At the r²SCAN level, the 119Sn Mössbauer resonance in orthorhombic Y₂Al₃Sn (Pmm2) shows an isomeric shift of Sn referred to CaSnO₃ or SnO₂ of 1.63 mm/s, a Sn Mössbauer ΔEQ of 0.36 mm/s, a Sn-site Vzz of -4.29 ×10²¹ V/m² and a (Vxx − Vyy)/Vzz at the Sn site of 0.16.
According to r²SCAN, orthorhombic Ni₂Au₂In (Imma) has a number of 5p electrons per indium atom in filled states of 2.4 and a barycentre of the filled part of the In 5p band referenced to the Fermi energy of -3.94 eV.
At the r²SCAN level, Mg4IrCu2 (R-3m) shows an unscreened Drude ħω_p of 5.52 eV, a lowest principal unscreened plasma frequency of 4.89 eV, an energy of the lowest plasmon mode of 12.18 eV, a plasmonic figure of merit −ε′/ε″ at 633 nm of 0.18, an αs (opaque sample) of 33 % and a visible light transmittance of a 10 nm film of 21 %.
At the r²SCAN level, rhombohedral LaMg₂Ag₂In₂ (R3̄m) shows a bulk modulus B of 58 GPa.